First-principles data

Calculations on Zr3PbC2 in P63/mmc, #194 with r2SCAN yield a G-modulus of 97 GPa and a Young modulus of 238 GPa.